First-principles data

Formula & Symmetry & System & Theory & Result \\
\hline
BaAg$_{2}$GaGe & - & (100) film, ca. 9 Å thick, in the ordered crystal's own setting, outermost Ag sites occupied by Zn & HSE06 & electron work function 3.44 eV \\
SrMg2Ir2 & - & (100) film, about 11 Å thick (on the ordered crystal's own axes), with Ru for the outermost Ir & PBEsol & N(E) within ~0.2 eV of E$_{F}$ 0.705 states/eV per atom; degree of spin polarisation around E$_{F}$ -17.22 %; maximum local spin moment 0.884 μ_B \\
monoclinic Ba$_{2}$Sr$_{8}$Mg & C2/m & (001) face, 8.7 Å thick film & r²SCAN & electron work function 2.68 eV \\
Cd2ZnSeTe2 & Cmc21 & - & r²SCAN & hole effective mass (harmonic mean over directions) 0.265 mₑ \\
monoclinic Y$_{3}$Pt$_{2}$Ni & P2$_{1}$/m & - & HISS & N(E) within ~0.4 eV of E$_{F}$ 0.498 states/eV per atom \\
triclinic HfTi$_{4}$N & P$\bar{1}$ & vanadium substitutional on Ti (14-fold site), site fraction 1/24 & PBEsol & N(E) within ~0.4 eV of E$_{F}$ 0.950 states/eV per atom \\
trigonal Hg$_{8}$N$_{4}$ICl$_{3}$ & P$\bar{3}$m1 & - & r²SCAN & electron effective mass m* 0.30 mₑ \\
monoclinic AlGa$_{5}$Si$_{6}$P$_{6}$ & Cm & - & HSE06 & formation energy per atom -0.34 eV atom⁻¹ \\